Calculated properties

pristine TiN(100), Mo(CO)6 adsorbed on a full inhibitor layer of N,N-dimethylaniline (bound by PhNMe2 → C8H10N* + ½ H2; 2.2 per nm²), less one molecule per cell,, 1.78 nm² supercell, gas pressure 10 Pa by transition-state theory on r2SCAN+rVV10 (remark: not checked against measurements; its electronic state is in doubt; with estimated vibrations) => log10(θ) at adsorption-desorption equilibrium for the intact molecule, 250 °C, reactions ignored 0.0